a-In-Ga-O (cation ratio In:Ga = 2:1), In atom (bonded to 6 O; 3.71 Å from the defect) at interstitial H (charge -1; as H on metal; nearest metals In at 1.7 Å, Ga at 2.6 Å, In at 2.8 Å, In at 3.0 Å and In at 3.4 Å) | HSE06 on r2SCAN geometries (remark: such values missed their lab check, which had only other elements; a learned potential made the glass; usually not the lowest form at this charge; includes a lasting rearrangement of the glass) | quadrupole coupling C_Q of ¹¹⁵In -172 MHz
Ge4SeS3 (space group P-1), Rh on Ge's site, an ordered alloy, on the 2i site with 2 S + 1 Se neighbours at a mean 2.48 Å | DD-RSH-CAM | distance from the Rh atom to its nearest neighbour, S (charge +1) 2.36 Å | displacement of the Rh atom from the lattice site (charge +1) 0.85 Å | distance from the Rh atom to its nearest neighbour, S (charge 0) 2.36 Å | displacement of the Rh atom from the lattice site (charge 0) 0.83 Å | distance from the Rh atom to its nearest neighbour, S (charge -1) 2.48 Å | displacement of the Rh atom from the lattice site (charge -1) 0.88 Å
a-In-Zn-O (cation ratio In:Zn = 1:1), O atom (bonded to 1 In and 3 Zn; 3.20 Å from the defect) at an O vacancy with one H 3.4 Å away (charge -1; as H on metal; the missing O was bonded to 3 In and 1 Zn; the metals nearest to the vacant site are Zn at 1.6 Å, In at 1.9 Å, In at 1.9 Å, In at 2.8 Å and In at 3.4 Å) | r²SCAN (remark: not checked against measurements; a learned potential made the glass; it may ionize in a larger cell; metals trap two of the electrons, and in HSE06 such forms are almost never as stable as charge +1; without the cell's charged background, about 0.2 eV higher per unit of positive charge; with the core hole its sign may differ) | initial-state O 1s binding-energy shift (relative to its element's mean in the defect-free film) -0.07 eV | initial-state O 1s binding-energy shift (relative to the same atom without the defect) -0.13 eV
layered hexagonal Al0.75Sc0.25N with its layers held flat and As on 4.17% of the anion sites, unstressed, disorder represented by a single Al36Sc12N46As2 quasirandom cell | r²SCAN (remark: not checked against measurements) | energy relative to the wurtzite phase 215.2 meV per formula unit
amorphous In2O3, O atom (bonded to 4 In; 3.93 Å from the defect) at interstitial H (charge -1; as H on metal; nearest metals In at 1.8 Å, In at 2.0 Å, In at 3.1 Å, In at 3.2 Å and In at 3.2 Å) | LAK on r2SCAN geometries (remark: such values missed their lab check; a learned potential made the glass; usually not the lowest form at this charge) | quadrupole coupling C_Q of ¹⁷O -1.84 MHz
Y-doped layered hexagonal Al0.67Sc0.33N (16.7% of cation sites, layers held flat), epitaxially strained to the (0001) plane of the wurtzite phase at -1% biaxial strain, single Al24Sc16Y8N48 SQS | r²SCAN (remark: not checked against measurements) | energy relative to the wurtzite film 239.1 meV per formula unit
Ge-I, sulfur-hydrogen pair (S(Ge)–H(i)), at the measured lattice, charge +1, C3v symmetry, local vibrational mode: the highest of 3, mainly a stretch of Ge-H | r²SCAN (remark: the cell may be too small) | harmonic wavenumber 2127 cm-1 | harmonic wavenumber (64-site cell, one k-point) 2112 cm-1 | harmonic wavenumber (D in place of the defect's H) 1514 cm-1
ordered Hf0.5Zr0.5O2 (space group Pc, #7), gold-on-hafnium substitution, N↑ − N↓ equivalent to 1 μB at q = -4 and 0 μB at q = -5, higher-lying local minimum at q = -4 | HISS (remark: one charge is never the lowest (negative U); it has rearranged away from the named sites; an unsure charge correction; such barriers missed their lab check, and real ones can be far lower) | classical capture barrier from the configuration-coordinate curves (electron capture at charge -4) 0.18 eV | Marcus capture barrier (electron capture at charge -4) 0.19 eV
tin-doped ZrO2, monoclinic P21/c polymorph, 6.25% cation-site doping, in-plane lattice fixed to the polar phase's (001) plane at +2% biaxial strain, most stable orientation of this phase, one Zr30Sn2O64 special quasirandom structure | r2SCAN+rVV10 | effective coordination number of Sn 6.2 | mean bond length of Sn 2.097 Å | effective coordination number of Zr 6.6 | mean bond length of Zr 2.139 Å | effective coordination number of O 3.4 | mean bond length of O 2.139 Å
theta-Al2O3 (space group C2/m), interstitial H, net spin 1 μB at charge 0 and 0 μB at charge -1 | DD-r2SCAN (remark: one charge is never the lowest (negative U); such values missed their lab check) | relaxation energy (charge 0, from the geometry of charge -1) 2.35 eV | Huang Rhys factor (charge 0, from the geometry of charge -1) 29 | effective phonon energy (charge 0, along the 0/-1 configuration coordinate) 77 meV | relaxation energy (charge -1, from the geometry of charge 0) 2.97 eV | Huang Rhys factor (charge -1, from the geometry of charge 0) 32 | effective phonon energy (charge -1, along the 0/-1 configuration coordinate) 90 meV
reaction Ni(tmeda)(CH3)Cl* → Ni(tmeda)Cl* + CH3* on Al-terminated NiAl(100), tmeda: tetramethylethylenediamine | harmonic transition-state theory on RPBE//rev-vdW-DF2 (remark: the saddle has no imaginary mode on a rigid slab) | log10 of the backward rate constant in s⁻¹ (300 °C, per site at unit coverages) 1.7
OH/H-terminated AlN(10-10) (one OH on each top-layer Al, one H on each top-layer N), W atom (bonded to 6 F, and to O of the surface) of intact adsorbed WF6, adsorbate coverage of 1.08 per nm² | PBEsol ΔSCF on r2SCAN+rVV10 geometries (remark: not checked against measurements; the surface is metastable, as it has a lower form; partly dissociated, with a bond stretched by over 18%; at best metastable, as a reacted form is lower; a bond of the surface opens; less sure, as electrons probably drifted into a level that the hole pulls down; less sure for a transition metal in a compound) | core-level W 4f7/2 binding-energy shift (relative to W bonded to 6 F in gaseous WF6) -3.48 eV
amorphous In-Ga-Zn oxide (In:Ga:Zn = 1:3:2), hydroxyl's O at interstitial H (charge -1; with two electrons trapped on metals) | LAK on r2SCAN geometries (remark: such values missed their lab check; a learned potential made the glass; some sites may ionize in a larger cell; some sites include a lasting rearrangement of the glass; most sites are probably less stable than at charge +1) | size of the quadrupole coupling C_Q of ¹⁷O (mean over the 4 sites where it's bonded to 1 In and 1 Zn) 6.10 MHz
MoO2Cl2 on a GaN(10-10) slab terminated by one OH per top Ga atom and one H per top N atom, associative (non-dissociative) adsorption at 1.01 nm⁻² | RPBE-D3//r2SCAN+rVV10 (remark: not checked against measurements) | adsorption energy (negative if bound) -1.33 eV
alpha-quartz SiO2 (space group P3_221, #154), vacancy-hydrogen pair (V(Si)–H(i)), N↑ − N↓ equivalent to 1 μB at q = 0 and 0 μB at q = -1, higher-lying local minimum at q = -1 | r²SCAN (remark: the carrier changes its orbital on the way; such barriers missed their lab check, and real ones can be far lower) | classical capture barrier from the configuration-coordinate curves (electron capture at charge 0) 0.80 eV | Marcus capture barrier (electron capture at charge 0) 0.25 eV | Marcus capture barrier (hole capture at charge -1) 0.14 eV
clean Rh(111), surface Rh atom (bonded to 9 Rh, and to Ti of the adsorbate; 0.1 Å above the adsorbate-free surface's top heavy atom) beside reacted TiI4 (split into I3Ti (on Rh) and I (on Rh)), adsorbate coverage of 1.01 per nm² | r2SCAN+rVV10 (remark: other products may be lower) | shortest bond length Rh-Rh 2.64 Å | longest bond length Rh-Rh 2.78 Å | bond length Rh-Ti (to the adsorbate) 2.22 Å
cyclo[CH(SiH3)CHCHCHCH] adsorbed on Si/Ti-terminated Ti5Si3(0001) | detailed balance with unit sticking on rev-vdW-DF2 (remark: this method missed its lab check on binding energies; the program warned about an electronic state; some starts fell apart, so it may be short-lived) | log10 of the desorption rate constant in s⁻¹ (200 °C) -10.0 | log10 of the desorption rate constant in s⁻¹ (300 °C) -5.1 | log10 of the desorption rate constant in s⁻¹ (400 °C) -1.7
amorphous Ta3N5, reaction Ta-N + HCl → Ta-Cl + H-N of one molecule with one Ta-N bond, at one 1.94 Å bond picked for a low product, with the attacked Ta bonded to 5 N, and the leaving N to 3 Ta at angles of 100° and 102° to the bond, in the product | r2SCAN+rVV10 (remark: a learned potential made the glass; other bonds change too; the molecule falls apart with no barrier; the attacked bond doesn't fully break) | distance from the attacked Ta to the leaving N 2.05 Å | distance from the attacked Ta to the molecule's Cl 3.06 Å | distance from the molecule's Cl to the transferred H 2.98 Å | distance from the leaving N to the transferred H 1.02 Å
Ni(cyclo[C(CHCH3)CHCHCHCH]) adsorbed on Ni/Si-terminated NiSi(010) (axes b < a < c) | r2SCAN+rVV10//rev-vdW-DF2 (remark: the same calculation in rev-vdW-DF2 missed its lab check; a bond is so stretched that an adsorbate may be little more than its pieces) | formation energy (against Ni(s), CH4(g) and H2(g)) 5.60 eV
monoclinic ZrO2 (space group P2_1/c, #14), iridium-on-zirconium substitution, charge +3, spin 2, about C1 symmetry, nucleus: O with 1 Ir at 1.92 Å and 2 Zr at 2.15 to 2.16 Å, 1.92 Å from the atom with the most spin | HSE | principal ¹⁷O hyperfine value (smallest in size) -0.38 MHz | principal ¹⁷O hyperfine value (middle in size) 3.88 MHz | principal ¹⁷O hyperfine value (largest in size) -13.1 MHz | core-polarization part of the isotropic ¹⁷O hyperfine coupling 4.69 MHz
bare anatase TiO2(101), O atom (bonded to C and Si, and to Ti of the surface) of intact adsorbed SiMe3(OMe), coverage 0.86 per nm² | HSE06 ΔSCF on r2SCAN+rVV10 geometries (remark: not checked against measurements) | core-level O 1s binding-energy shift (relative to O bonded to C and Si in gaseous SiMe3(OMe)) 0.62 eV
Si vacancy near the nitrided SiO2/4H-SiC interfaces on both polar faces, 3.8 Å into the 4H-SiC from interface 2, the C face, (000-1), of 4H-SiC against nitrided SiO2, at a site bonded to 4 C, Fermi level at the VBM of 4H-SiC, against Si | HISS (remark: one site in one model; not checked against measurements) | formation energy (charge -1) 9.87 eV | formation energy (charge -2) 12.70 eV | formation energy (charge -3) 15.97 eV | formation energy (charge -4) 19.89 eV
F interstitial in amorphous Ga-Zn-O (Ga:Zn = 1:1), EF at the CBM, referenced to ½F2 | r²SCAN (remark: a learned potential made the glass; not checked against measurements) | standard deviation over sites of the formation energy (charge -1) 0.29 eV
a-In-Ga-O (cation ratio In:Ga = 1:2), Ga atom (bonded to 4 O at 1.84 to 1.93 Å), quenched, defect-free, sample ID 8 | r²SCAN (remark: such values missed their lab check; a learned potential made the glass) | quadrupole coupling C_Q of ⁷¹Ga 21.3 MHz | field-gradient asymmetry η 0.54